{"compound": "2H-CuScO2", "method": "r2SCANh", "formation energy [eV/atom]": -2.64}
{"compound": "FeCo3Al2", "space_group": "P4/mmm", "method": "revTPSS", "formation energy [eV/atom]": -0.42}
{"compound": "garnet-type Ca3Ga2Ge3O12", "method": "DFT (r2SCAN)", "formation energy [eV/atom]": -2.47}
{"compound": "Sc4Bi3Te", "space_group": "Cmmm", "method": "DFT (r2SCAN)", "formation energy [eV/atom]": -0.96}
{"compound": "Sr3Lu4O9", "space_group": "R3", "method": "DFT (r2SCAN)", "formation energy [eV/atom]": -3.50}
{"compound": "La2CoO4", "space_group": "P42/ncm", "method": "DFT (r2SCAN)", "formation energy [eV/atom]": -2.94}
{"compound": "Ba2GeTe2S2", "space_group": "P21/m", "method": "r2SCAN+rVV10", "formation energy [eV/atom]": -1.53}
{"compound": "MgCoNi", "space_group": "Imma", "method": "revTPSS", "formation energy [eV/atom]": -0.02}
{"compound": "CuMgInTe3", "space_group": "Cm", "method": "r2SCAN+rVV10", "formation energy [eV/atom]": -0.54}
{"compound": "TlInTe", "space_group": "P21/c", "method": "r2SCAN+rVV10", "formation energy [eV/atom]": -0.30}
{"compound": "GaV2O6", "space_group": "Cm", "method": "r2SCAN+U", "formation energy [eV/atom]": -2.25}
{"compound": "Sc2Mg3Os", "space_group": "P4/mmm", "method": "DFT (r2SCAN)", "formation energy [eV/atom]": -0.26}
{"compound": "Ag2InBS4", "space_group": "I-4", "method": "hybrid DFT (HSE06)", "formation energy [eV/atom]": -0.44}
{"compound": "Sr2ZnAl", "space_group": "Amm2", "method": "r2SCAN+rVV10", "formation energy [eV/atom]": -0.19}
{"compound": "Sc4GeTe3", "space_group": "Cmmm", "method": "r2SCAN+rVV10", "formation energy [eV/atom]": -1.28}
{"compound": "Nb6Co16Ge7", "space_group": "Fm-3m", "method": "DFT (r2SCAN)", "formation energy [eV/atom]": -0.21}
{"compound": "SrPd4Al8", "space_group": "I4/mmm", "method": "revTPSS", "formation energy [eV/atom]": -0.64}
{"compound": "RbCuHfSe3", "space_group": "Cmcm", "method": "hybrid DFT (HSE06)", "formation energy [eV/atom]": -1.28}
{"compound": "HgAl2Te4", "space_group": "I-4", "method": "r2SCAN+rVV10", "formation energy [eV/atom]": -0.46}
{"compound": "CaPtCd2", "space_group": "Pnma", "method": "DFT (r2SCAN)", "formation energy [eV/atom]": -0.62}
{"compound": "SO2", "space_group": "Aea2", "method": "r2SCAN+rVV10", "formation energy [eV/atom]": -1.07}
{"compound": "pyrite-type PbO2", "method": "DFT (r2SCAN)", "formation energy [eV/atom]": -0.92, "expt.": "PbO2 (β, tetragonal, P42/mnm): formation enthalpy = -276.6 kJ/mol (298 K)"}
{"compound": "RbAgHfTe3", "space_group": "P21/m", "method": "DFT (r2SCAN)", "formation energy [eV/atom]": -0.93}
{"compound": "CsNdZnTe3", "space_group": "Cmcm", "method": "r2SCAN+rVV10", "formation energy [eV/atom]": -1.31}
{"compound": "Ti6Pb2O", "space_group": "P-3m1", "method": "DFT (r2SCAN)", "formation energy [eV/atom]": -0.76}
{"compound": "MgHg2CdSe4", "space_group": "I-42m", "method": "hybrid DFT (HSE06)", "formation energy [eV/atom]": -0.70}
{"compound": "Ta4Fe4Si7", "space_group": "I4/mmm", "method": "DFT (r2SCAN)", "formation energy [eV/atom]": -0.47}
{"compound": "Zr3TcPd2", "space_group": "P4/mmm", "method": "DFT (r2SCAN)", "formation energy [eV/atom]": -0.61}
{"compound": "Zr4NiP", "space_group": "P4/mcc", "method": "DFT (r2SCAN)", "formation energy [eV/atom]": -0.70}
{"compound": "Ba4TiSn3O12", "space_group": "P4/mmm", "method": "DFT (r2SCAN)", "formation energy [eV/atom]": -2.69}
{"compound": "HfZrC2", "space_group": "P4/mmm", "method": "r2SCAN+rVV10", "formation energy [eV/atom]": -1.07}
{"compound": "Mg14FeVO16", "space_group": "Pmmm", "method": "r2SCAN+U", "formation energy [eV/atom]": -2.88}